First-principles data

Formula, Case, Functional, Remark, ΔEr (each adsorbed species calculated separately) [eV]
O loss from adsorbed HCOOH to give CHOH* and O* on Ir(211) after preadsorption of 1.6 C5H5 per nm², 1.82 nm² surface supercell, r²SCAN+rVV10//rev-vdW-DF2, not checked against measurements, -0.69